Computed values

NaPuWMoO8 (I-4) by DFT (r2SCAN) => magnetic polarization J 0.37 T
La<sub>2</sub>PtZn<sub>4</sub>Ga<sub>3</sub> (P-4m2) by DFT (r2SCAN) => V<sub>zz</sub>(Pt) 10.5 ×10²¹ V/m², EFG asymmetry (Pt) 0.00
ZrCoSi (Pnma) by DFT (r2SCAN) => Weiss temperature θ<sub>W</sub> 141 K
NbV<sub>2</sub>Se<sub>6</sub> (C2/m) by r²SCAN+SOC => orbital magnetic moment of niobium with spins along [0.33 0 1] -0.007 μ_B, orbital magnetic moment of vanadium with spins along [0.33 0 1] -0.024 μ_B